LAK with a full core hole on r2SCAN geometries run on a-InGaZnO (In:Ga:Zn = 3:2:1), O atom (neighbours Ga at 1.85 Å (which has 4 O), Zn at 1.86 Å (4 O), In at 2.06 Å (5 O); 2.32 Å from the defect) at an O vacancy (charge +2; the missing O was bonded to 1 In, 2 Ga and 1 Zn; nearest metals In at 2.3 Å, Zn at 2.4 Å, Ga at 2.6 Å, Ga at 2.7 Å and Ga at 3.1 Å), 1 eV broadening, energy scale calibrated to ZnO's measured peak (remark: such values missed their lab check; a learned potential made the glass) finished: X-ray absorption onset E_onset at the O K edge (0.25 Mb criterion) = 532.15 eV, absorption-weighted mean photon energy ⟨E⟩ at the O K edge from 528 to 548 eV = 538.54 eV, 1st peak energy in O K-XANES (of 2 peaks) = 535.7 eV, O K-edge photoabsorption peak location (no. 2 of 2) = 537.1 eV
PW6B95-D3(BJ)//ωB97X-D3(BJ) run on the gas-phase protolysis GeCl4 + (CH3)2NNH2 → GeCl3NHN(CH3)2 + HCl (remark: the same calculation in ωB97M-V missed its lab check on activation energies) finished: activation enthalpy at 298 K relative to the separated reactants on the singlet surface = 60.7 kJ mol⁻¹